DFT results

Q: What does GGA-PBEsol give for cubic PdFe (Pm-3m, cubic) (remark: not the ground state)?
A: The formation energy from the elements is 0.11 eV atom⁻¹.

Q: What does DFT-LDA give for YInN2 (I4/mmm) (remark: doubtful: it includes the strain energy of another functional's geometry)?
A: The formation energy from the elements is -1.06 eV atom⁻¹.

Task: estimate the rSCAN result for rhombohedral RuMgP2 (R3m, rhombohedral) (remark: doubtful: it includes the strain energy of another functional's geometry).
Answer: formation energy from the elements -0.17 eV atom⁻¹

Q: What does SevenNet-l3i5 (machine-learned potential) give for tetragonal AgTa4 (I4/mmm, tetragonal) (remark: doubtful: it relaxed to a cell whose proportions differ from the given one's by over 8%)?
A: The formation energy from the elements is 0.09 eV atom⁻¹.

Task: estimate the GGA-PBE result for trigonal NbRuTiN3 (P3m1, trigonal).
Answer: formation energy from the elements -0.69 eV atom⁻¹

Q: What does GGA-PBE give for monoclinic LaSbO3 (P21/m, monoclinic)?
A: The formation energy from the elements is -2.40 eV atom⁻¹.

Q: What does PET-OMat-S (machine-learned potential) give for RuPtNi2Ge4 (Pm)?
A: The formation energy from the elements is -0.32 eV atom⁻¹.

Q: What does GGA-PBE give for TcN (F-43m)?
A: The formation energy from the elements is 0.05 eV atom⁻¹.